First-principles data

* bare non-crystalline HfO2, surface Hf atom (bonded to 5 O, and to S of the adsorbate; 1.7 Å below the adsorbate-free surface's top heavy atom) beside reacted EtSH (split into C2H5S (on Hf) and H (on O)), coverage = 0.84/nm2: r2SCAN ΔSCF on r2SCAN+rVV10 geometries (remark: its lab check passed, but had no case like this; one small patch, and a learned potential made the glass; other products may be lower; less sure for a transition metal in a compound) Hf 4f7/2 core-level shift with respect to the substrate line -0.20 eV, initial-state contribution to the Hf 4f7/2 core-level shift relative to the substrate peak -0.08 eV, core-hole screening contribution to the Hf 4f7/2 BE shift relative to the substrate signal -0.12 eV